When rhombohedral Al4C3 is calculated with a thermal average over PBEsol's bands (fitted to HSE06's) (remark: not converged), the electrons' conductivity mass on HSE06's bands is 0.549 mₑ.